compound & space group & system & theory & remark & result \\
\hline
TaPt & P4/mmm, no. 123 & - & optB86b-vdW & - & average DOS within approximately ±0.2 eV of the Fermi level 0.559 states/eV per atom; Fermi-surface average of vF 6.424 10⁵ m/s \\
Pt4In & I4/m & (100) surface, 9.4 Å film & HSE06 & - & average DOS within approximately ±0.2 eV of the Fermi level 0.455 states/eV per atom \\
RhCo2NiAl4 & R-3m, no. 166 & - & PBEsol & - & average DOS within approximately ±0.2 eV of the Fermi level 0.495 states/eV per atom; spin polarisation of the electronic states near the Fermi level 14.37 %; largest local magnetic moment (spin contribution) 0.441 μ_B \\
MgZr2Sn & I4/mmm, no. 139 & (100)-oriented surface, 8.6 Å thick & MS1 & - & average DOS within approximately ±0.2 eV of the Fermi level 0.874 states/eV per atom \\
CaPd2Zn2 & I4/mmm, no. 139 & (100)-oriented surface, 6.1 Å thick & HSE06 & doubtful & average DOS within approximately ±0.2 eV of the Fermi level 0.285 states/eV per atom \\
TiNiGe2 & P4/nmm, no. 129 & (100)-oriented surface, 3.7 Å thick & PBEsol & - & average DOS within approximately ±0.2 eV of the Fermi level 0.972 states/eV per atom \\
RhPdZnGa & - & thin (110)-oriented layer, ca. 8 Å thick, outermost gallium exchanged for cadmium & SCAN+rVV10 & doubtful & average DOS within approximately ±0.2 eV of the Fermi level 0.429 states/eV per atom \\
CrRhAs & P-62m, no. 189 & (10-10)-oriented surface, 11.1 Å thick & PBEsol & not the ground state & average DOS within approximately ±0.2 eV of the Fermi level 0.849 states/eV per atom; spin polarisation of the electronic states near the Fermi level 41.73 %; largest local magnetic moment (spin contribution) 3.315 μ_B \\
IrCu & - & (100) film, about 11 Å thick ({111} on the underlying cubic axes), with Pt for the outermost Cu & HSE06 & - & average DOS within approximately ±0.2 eV of the Fermi level 0.749 states/eV per atom \\
LaPtAuGa2 & P4/nmm, no. 129 & (110)-oriented surface, 6.6 Å thick & HSE06 & - & average DOS within approximately ±0.2 eV of the Fermi level 0.509 states/eV per atom \\
Ru3Ga2Al & Cmmm, no. 65 & - & TM & - & average DOS within approximately ±0.2 eV of the Fermi level 0.849 states/eV per atom \\
In2Sn5 & Immm & (010) surface, 11.2 Å film & HSE12 & doubtful & average DOS within approximately ±0.2 eV of the Fermi level 0.375 states/eV per atom \\
Ti6CoS2 & P-62m & - & r2SCAN & - & average DOS within approximately ±0.2 eV of the Fermi level 0.589 states/eV per atom; arithmetic mean of the Voigt and Reuss shear moduli 90.72 GPa; Hill-averaged Young's modulus 228.3 GPa; elastic constant C11 276.9 GPa; elastic constant C12 103.0 GPa; elastic constant C13 99.91 GPa \\
V11Ru & Immm, no. 71 & (001)-oriented surface, 6.2 Å thick & r2SCAN+SOC & - & average DOS within approximately ±0.2 eV of the Fermi level 1.378 states/eV per atom \\
FePt2Ni & I-4m2, no. 119 & (100)-oriented surface, 5.6 Å thick & r2SCAN+rVV10 & - & average DOS within approximately ±0.2 eV of the Fermi level 0.976 states/eV per atom; largest local magnetic moment (spin contribution) 3.464 μ_B \\
Nb5Te4 & I4/m, no. 87 & (101)-oriented surface, 6.8 Å thick & SOGGA & - & average DOS within approximately ±0.2 eV of the Fermi level 0.675 states/eV per atom \\
BaRh2GaAs & I4mm, no. 107 & - & r2SCAN+SOC & - & average DOS within approximately ±0.2 eV of the Fermi level 0.266 states/eV per atom \\
MgLaSn & P4/nmm & (100) surface, 9.2 Å film & PBEsol & - & average DOS within approximately ±0.2 eV of the Fermi level 0.899 states/eV per atom \\
Rh7Al3 & C2/m, no. 12 & (110)-oriented surface, 7.8 Å thick & AM05 & - & average DOS within approximately ±0.2 eV of the Fermi level 0.984 states/eV per atom \\
UPt & Cmcm, no. 63 & - & WC & - & average DOS within approximately ±0.2 eV of the Fermi level 2.201 states/eV per atom; Fermi-surface average of vF 1.318 10⁵ m/s; spin polarisation of the electronic states near the Fermi level 40.63 % \\
PtAl & - & thin (110)-oriented layer, ~9 Å thick & r2SCAN & - & average DOS within approximately ±0.2 eV of the Fermi level 0.362 states/eV per atom \\
Mg2Si & Pnma, no. 62 & (001)-oriented surface, 12.0 Å thick & r2SCAN & - & average DOS within approximately ±0.2 eV of the Fermi level 0.153 states/eV per atom \\
TaNb9 & P4/mmm & (101) surface, 6.4 Å film & PBEsol & - & average DOS within approximately ±0.2 eV of the Fermi level 1.295 states/eV per atom \\
Ti2ZnN MAX phase & - & (10-10)-oriented surface, 10.3 Å thick & r2SCAN & - & average DOS within approximately ±0.2 eV of the Fermi level 0.612 states/eV per atom \\